First-principles data

When Pca21-phase Hf0.5Zr0.5O2 doped with 6.25% Gd and 3.12% Ce (cation-site basis) and containing 1.56% compensating O vacancies (O-site basis) (stress-free, one quasi-random Zr15Hf14Gd2CeO63 cell, uniform polarization reversal through the tetragonal structure) is calculated with r²SCAN+rVV10, the mean anion–cation relative displacement is 0.510 Å and the effective charge of an anion over its travel is -1.96 e.
When polar o-Hf0.5Zr0.5O2 with 6.25% of the cations replaced by Ti ((111) film at +1% biaxial strain, one quasi-random Hf15Zr15Ti2O64 cell, uniform polarization reversal with the polar and spacer layers swapping roles) is calculated with r²SCAN+rVV10, the mean anion–cation relative displacement is 0.531 Å and the effective charge of an anion over its travel is -1.95 e.
When Pca2₁ HfO2 with Sc on 6.25% and Ta on 6.25% of the cation sites (stress-free, one quasi-random Hf28Sc2Ta2O64 cell, uniform polarization reversal with the polar and spacer layers swapping roles) is calculated with r²SCAN+rVV10, the mean anion–cation relative displacement is 0.570 Å and the effective charge of an anion over its travel is -1.95 e.
When polar orthorhombic (Pca21) ZrO2 with Al on 12.5% of the cation sites and Nb on 12.5% of the cation sites (stress-free, one quasi-random Zr24Al4Nb4O64 cell, uniform polarization reversal with the polar and spacer layers swapping roles) is calculated with r²SCAN+rVV10, the mean anion–cation relative displacement is 0.384 Å and the effective charge of an anion over its travel is -1.94 e.
When polar orthorhombic (Pca21) HfO2 with Ce on 6.25% of the cation sites ((001) film at +2% biaxial strain, one quasi-random Hf30Ce2O64 cell, uniform polarization reversal with the polar and spacer layers swapping roles) is calculated with r²SCAN+rVV10, the mean anion–cation relative displacement is 0.518 Å and the effective charge of an anion over its travel is -1.85 e.
We ran r²SCAN+rVV10 on polar o-Hf0.5Zr0.5O2 with 3.12% of the cations replaced by C (stress-free, one quasi-random Zr16Hf15CO64 cell, uniform polarization reversal with oxygen crossing the cation planes, through Pbcm) and found that its mean anion–cation relative displacement is 0.720 Å and its effective charge of an anion over its travel is -2.02 e.
When polar orthorhombic (Pca21) ZrO2 with Lu on 3.12% of the cation sites and Ta on 3.12% of the cation sites (stress-free, one quasi-random Zr30LuTaO64 cell, uniform polarization reversal with oxygen crossing the cation planes, through Pbcm) is calculated with r²SCAN+rVV10, the mean anion–cation relative displacement is 0.696 Å and the effective charge of an anion over its travel is -2.02 e.
We ran r²SCAN+rVV10 on Er-doped polar orthorhombic Hf0.5Zr0.5O2 (Pca2₁) with Er on 6.25% of cation sites and charge-compensating vacancies on 1.56% of O sites (stress-free, one quasi-random Hf15Zr15Er2O63 cell, uniform polarization reversal with oxygen crossing the cation planes, through Pbcm) and found that its mean anion–cation relative displacement is 0.706 Å and its effective charge of an anion over its travel is -2.02 e.
We ran r²SCAN+rVV10 on Pca2₁ ZrO2 with Gd on 3.12% and Nb on 3.12% of the cation sites (stress-free, one quasi-random Zr30GdNbO64 cell, uniform polarization reversal with the polar and spacer layers swapping roles) and found that its mean anion–cation relative displacement is 0.575 Å and its effective charge of an anion over its travel is -1.97 e.
We ran r²SCAN+rVV10 on wurtzite ZnO with 25% Sr on the cation sublattice (stress-free, one quasi-random Zn36Sr12O48 cell, uniform polarization reversal through the layered hexagonal structure) and found that its mean anion–cation relative displacement is 1.196 Å and its effective charge of an anion over its travel is -2.01 e.
We ran r²SCAN+rVV10 on o-Hf0.5Zr0.5O2 (Pca2₁, polar) ((001) film at 0% biaxial strain, one quasi-random Hf16Zr16O64 cell, uniform polarization reversal with the polar and spacer layers swapping roles) and found that its mean anion–cation relative displacement is 0.574 Å and its effective charge of an anion over its travel is -1.96 e.
When wurtzite AlN with 33.3% In on the cation sublattice (stress-free, one quasi-random Al32In16N48 cell, uniform polarization reversal through the layered hexagonal structure) is calculated with r²SCAN+rVV10, the mean anion–cation relative displacement is 1.257 Å and the effective charge of an anion over its travel is -2.97 e.
We ran r²SCAN+rVV10 on Pca2_1 HfO2:Si with 3.12% Si on the cation sublattice and 3.12% uncompensated O vacancies on the O sublattice (stress-free, one quasi-random Hf31SiO62 cell, uniform polarization reversal with oxygen crossing the cation planes, through Pbcm) and found that its mean anion–cation relative displacement is 0.726 Å and its effective charge of an anion over its travel is -2.10 e.
We ran r²SCAN+rVV10 on Pca2₁ ZrO2 with In on 3.12% and Nb on 3.12% of the cation sites (stress-free, one quasi-random Zr30InNbO64 cell, uniform polarization reversal with oxygen crossing the cation planes, through Pbcm) and found that its mean anion–cation relative displacement is 0.697 Å and its effective charge of an anion over its travel is -2.02 e.
When wurtzite AlN with Dy on 4.17% of the cation sites (stress-free, one quasi-random Al46Dy2N48 cell, uniform polarization reversal through the layered hexagonal structure) is calculated with r²SCAN+rVV10, the mean anion–cation relative displacement is 1.178 Å and the effective charge of an anion over its travel is -2.97 e.
When Sc-doped polar orthorhombic Hf0.5Zr0.5O2 (Pca2₁) with Sc on 6.25% of cation sites and charge-compensating vacancies on 1.56% of O sites ((001) film at 0% biaxial strain, one quasi-random Hf15Zr15Sc2O63 cell, uniform polarization reversal with the polar and spacer layers swapping roles) is calculated with r²SCAN+rVV10, the mean anion–cation relative displacement is 0.540 Å and the effective charge of an anion over its travel is -1.96 e.
We ran r²SCAN+rVV10 on polar orthorhombic (Pca21) ZrO2 with Mg on 3.12% of the cation sites and compensating vacancies on 1.56% of the O sites ((111) film at -1% biaxial strain, one quasi-random Zr31MgO63 cell, uniform polarization reversal with the polar and spacer layers swapping roles) and found that its mean anion–cation relative displacement is 0.562 Å and its effective charge of an anion over its travel is -1.97 e.
When Sr-doped polar orthorhombic ZrO2 (Pca2₁) with Sr on 3.12% of cation sites and charge-compensating vacancies on 1.56% of O sites ((001) film at -3% biaxial strain, one quasi-random Zr31SrO63 cell, uniform polarization reversal through the tetragonal structure) is calculated with r²SCAN+rVV10, the mean anion–cation relative displacement is 0.554 Å and the effective charge of an anion over its travel is -2.08 e.
When polar o-phase (Pca21) HfO2 containing uncompensated O vacancies at a site concentration of 3.12% (stress-free, Hf32O62 cell, uniform polarization reversal with oxygen crossing the cation planes, through Pbcm) is calculated with r²SCAN+rVV10, the mean anion–cation relative displacement is 0.693 Å and the effective charge of an anion over its travel is -2.05 e.
When Pca21-phase ZrO2 with Nb on 12.5% and vacancies on 3.12% of the cation sites, the vacancies compensating the dopant charge (stress-free, one quasi-random Zr27Nb4O64 cell, uniform polarization reversal through the tetragonal structure) is calculated with r²SCAN+rVV10 (remark: the tetragonal structure is distorted), the mean anion–cation relative displacement is 0.583 Å and the effective charge of an anion over its travel is -1.97 e.
When In-doped polar orthorhombic ZrO2 (Pca2₁) with In on 12.5% of cation sites and charge-compensating vacancies on 3.12% of O sites (stress-free, one quasi-random Zr28In4O62 cell, uniform polarization reversal with the polar and spacer layers swapping roles) is calculated with r²SCAN+rVV10, the mean anion–cation relative displacement is 0.488 Å and the effective charge of an anion over its travel is -1.96 e.
We ran r²SCAN+rVV10 on wz-GaN:Zn,Zr with 12.5% Zn and 12.5% Zr as percentages of all cation sites (stress-free, one quasi-random Ga36Zn6Zr6N48 cell, uniform polarization reversal through the layered hexagonal structure) and found that its mean anion–cation relative displacement is 1.225 Å and its effective charge of an anion over its travel is -2.99 e.
When Sm-doped polar orthorhombic Hf0.5Zr0.5O2 (Pca2₁) with Sm on 6.25% of cation sites and charge-compensating vacancies on 1.56% of O sites (stress-free, one quasi-random Hf15Zr15Sm2O63 cell, uniform polarization reversal with the polar and spacer layers swapping roles) is calculated with r²SCAN+rVV10, the mean anion–cation relative displacement is 0.529 Å and the effective charge of an anion over its travel is -1.96 e.
When wz-GaN:Mg,Nb with 16.7% Mg and 8.33% Nb as percentages of all cation sites (stress-free, one quasi-random Ga36Mg8Nb4N48 cell, uniform polarization reversal through the layered hexagonal structure) is calculated with r²SCAN+rVV10, the mean anion–cation relative displacement is 1.258 Å and the effective charge of an anion over its travel is -3.01 e.